Simulation summary

| Crystal | Space group | expt. | Theory | Result |
|---|---|---|---|---|
| Ag4Ga | I4/m | - | r²SCAN+rVV10 | mass density 9.98 g cm⁻³; formation energy with respect to competing phases 22 meV atom⁻¹; cohesive energy of the solid 3.14 eV atom⁻¹; density of states at the Fermi level 0.26 per eV per atom |
| K2SiTe5 | I4/mcm | - | r²SCAN | mass density 4.44 g cm⁻³; formation energy with respect to competing phases 17 meV atom⁻¹; cohesive energy of the solid 2.82 eV atom⁻¹ |
| LiHf3S6 | P-31m | - | rev-vdW-DF2 | mass density 5.94 g cm⁻³; formation energy with respect to competing phases 0 meV atom⁻¹; density of states at the Fermi level 0.29 per eV per atom |
| CdIn2GeN4 | Pmn21 | - | r²SCAN+rVV10 | mass density 6.87 g cm⁻³; formation energy with respect to competing phases -3 meV atom⁻¹; cohesive energy of the solid 3.89 eV atom⁻¹ |
| HfSn2Se4 | R-3m | - | r²SCAN+rVV10 | mass density 6.15 g cm⁻³; formation energy with respect to competing phases 70 meV atom⁻¹; cohesive energy of the solid 4.36 eV atom⁻¹; density of states at the Fermi level 0.12 per eV per atom |
| CsTl3Bi2 | P-62m | - | r²SCAN+rVV10 | mass density 8.84 g cm⁻³; cohesive energy of the solid 2.20 eV atom⁻¹; density of states at the Fermi level 0.557 per eV per atom |
| IrCuGa2 | Cmme | - | r²SCAN | mass density 12.09 g cm⁻³; formation energy with respect to competing phases 12 meV atom⁻¹; cohesive energy of the solid 4.54 eV atom⁻¹; density of states at the Fermi level 0.10 per eV per atom |
| Au3Al | Pm-3m | - | r²SCAN | mass density 15.28 g cm⁻³; formation energy with respect to competing phases 90 meV atom⁻¹; cohesive energy of the solid 3.60 eV atom⁻¹; density of states at the Fermi level 0.29 per eV per atom |
| NdCo2Ga3 | Cmcm | - | r²SCAN | mass density 7.94 g cm⁻³; formation energy with respect to competing phases 43 meV atom⁻¹; density of states at the Fermi level 0.31 per eV per atom |
| BaSr2(AsO4)2 | R-3m | - | r²SCAN | mass density 5.23 g cm⁻³; formation energy with respect to competing phases 10 meV atom⁻¹; cohesive energy of the solid 5.13 eV atom⁻¹ |
| La3Zn2Ga9 | Immm | - | r²SCAN | mass density 6.90 g cm⁻³; formation energy with respect to competing phases 61 meV atom⁻¹; cohesive energy of the solid 3.43 eV atom⁻¹; density of states at the Fermi level 0.31 per eV per atom |
| Ca5Al2Bi6 | Pbam | - | r²SCAN | mass density 6.22 g cm⁻³; formation energy with respect to competing phases -4 meV atom⁻¹; cohesive energy of the solid 3.16 eV atom⁻¹; density of states at the Fermi level 0.18 per eV per atom |
| RbNaTiO3 | C2/c | - | r²SCAN | mass density 3.80 g cm⁻³; formation energy with respect to competing phases -23 meV atom⁻¹; cohesive energy of the solid 5.17 eV atom⁻¹ |
| ZnSiSb2 | I-42d | - | r²SCAN+rVV10 | mass density 5.16 g cm⁻³; cohesive energy of the solid 3.02 eV atom⁻¹ |
| W5N6 | P63/mcm | - | r²SCAN | mass density 14.41 g cm⁻³; formation energy with respect to competing phases 10 meV atom⁻¹; cohesive energy of the solid 6.74 eV atom⁻¹; density of states at the Fermi level 0.07 per eV per atom |
| Pb7BeSn24Te32 | R3m | - | r²SCAN | mass density 6.50 g cm⁻³; formation energy with respect to competing phases 16 meV atom⁻¹; cohesive energy of the solid 3.03 eV atom⁻¹ |
| Cu2GeTeS2 | Cm | - | HSE | mass density 5.11 g cm⁻³ |
| Sr2CaWO6 | P21/c | - | r²SCAN | mass density 5.93 g cm⁻³; formation energy with respect to competing phases -38 meV atom⁻¹; cohesive energy of the solid 6.13 eV atom⁻¹ |
| ZnWO4 | P2/c | density 7.87 g/cm³ | r²SCAN | mass density 7.91 g cm⁻³; formation energy with respect to competing phases -54 meV atom⁻¹; cohesive energy of the solid 5.61 eV atom⁻¹ |
| brannerite-type ThTi2O6 | - | density 6.13 g/cm³ (synthetic, calcined hydroxides, X-ray diffraction) | r²SCAN | mass density 6.06 g cm⁻³; formation energy with respect to competing phases 0 meV atom⁻¹; cohesive energy of the solid 7.21 eV atom⁻¹ |
| ZnBeTe2 | I-42d | - | r²SCAN+rVV10 | mass density 5.46 g cm⁻³; formation energy with respect to competing phases 6 meV atom⁻¹; cohesive energy of the solid 3.14 eV atom⁻¹ |
| Sc3Zr5N8 | R-3m | - | r²SCAN | mass density 6.19 g cm⁻³; formation energy with respect to competing phases 7 meV atom⁻¹; cohesive energy of the solid 6.99 eV atom⁻¹; density of states at the Fermi level 0.24 per eV per atom |
| InAlO2 | R-3m | - | GGA-PBEsol | mass density 6.16 g cm⁻³; formation energy with respect to competing phases 64 meV atom⁻¹; density of states at the Fermi level 0.01 per eV per atom |
| Mo2O4(P2O7) | Pnma | - | r²SCAN+U | mass density 3.36 g cm⁻³; formation energy with respect to competing phases 19 meV atom⁻¹ |
| Zr2Ni2Pd | P4/mbm | - | r²SCAN | mass density 8.49 g cm⁻³; formation energy with respect to competing phases -4 meV atom⁻¹; cohesive energy of the solid 5.52 eV atom⁻¹; density of states at the Fermi level 0.63 per eV per atom |
| Mo3Si4 | I4/mmm | - | r²SCAN | mass density 6.94 g cm⁻³; formation energy with respect to competing phases 34 meV atom⁻¹; cohesive energy of the solid 5.49 eV atom⁻¹; density of states at the Fermi level 0.24 per eV per atom |
| Rb3(O2)2F | Immm | - | r²SCAN | mass density 3.40 g cm⁻³; formation energy with respect to competing phases 29 meV atom⁻¹; cohesive energy of the solid 3.20 eV atom⁻¹ |
| φ-AgIn2 | I4/mcm | - | r²SCAN+rVV10 | mass density 8.51 g cm⁻³; formation energy with respect to competing phases -14 meV atom⁻¹; cohesive energy of the solid 2.87 eV atom⁻¹; density of states at the Fermi level 0.37 per eV per atom |
| SiS4O14 | P21/c | - | r²SCAN | mass density 2.01 g cm⁻³; formation energy with respect to competing phases 37 meV atom⁻¹; cohesive energy of the solid 4.36 eV atom⁻¹ |
| Tm3Au3Sb4 | I-43d | - | r²SCAN | mass density 11.14 g cm⁻³; formation energy with respect to competing phases -31 meV atom⁻¹ |
| Ti8Sb | R-3 | - | r²SCAN | mass density 5.18 g cm⁻³; formation energy with respect to competing phases 33 meV atom⁻¹; cohesive energy of the solid 4.61 eV atom⁻¹; density of states at the Fermi level 0.55 per eV per atom |
| TiP | P63/mmc | density 4.08 g/cm³ (hexagonal, 298 K) | r²SCAN+rVV10 | mass density 4.26 g cm⁻³; formation energy with respect to competing phases -170 meV atom⁻¹; cohesive energy of the solid 5.57 eV atom⁻¹; density of states at the Fermi level 0.38 per eV per atom |